First-principles data

At the r²SCAN+rVV10 level, the etch step (*Si)SiF3 + HF(g) → *SiH + SiF4(g) (HF breaking the last Si-Si back bond; once the site has reacted with 2 HF) on slab of Si(110) whose top-layer atoms are each capped with one H (1.25 nm² cell) (remark: its k-points omit Γ, so the gap may be too wide; may include the relief of strain in an etched pit) shows a computed E_g (thin slab with surface states, after the step, any gaseous product desorbed) of 2.12 eV. At the HSE06-D3(BJ)//r²SCAN+rVV10 level, the etch step (*N)2(*NH)Si(OH) + HF(g) → (*N)2(*NH)SiF + H2O(g) (HF replacing OH, with a neighbouring group of the surface as the proton's relay) on β-Si3N4(0001) slab capped with 6.0 OH/nm² and 6.0 NH/nm² (1.50 nm² cell) (remark: one edge is a state of the slab's back; the saddle covers only a later part of the step; the surface is metastable, as it has a lower form) shows a computed band gap of the thin slab at the transition state, including surface states of 5.03 eV. At the HSE06-D3(BJ)//r²SCAN+rVV10 level, the etch step (*O)3Si(CF3) + HF(g) → (*O)3SiF + CHF3(g) (HF replacing CF3) on α-cristobalite SiO2(101) with 4.9 single silanols per nm² (1.63 nm² cell) shows a computed pre-reaction bandgap of the thin slab with surface states of 7.87 eV, a highest occupied orbital energy of the initial slab on the absolute vacuum scale of -9.34 eV, an E_LUMO − E_vac of the slab before reaction of -1.47 eV, a computed band gap of the thin slab at the transition state, including surface states of 7.17 eV, a computed E_g (thin slab with surface states, after the step, any gaseous product desorbed) of 7.76 eV and a vacuum-referenced energy of the slab's highest occupied state after reaction and desorption of any volatile product of -9.16 eV.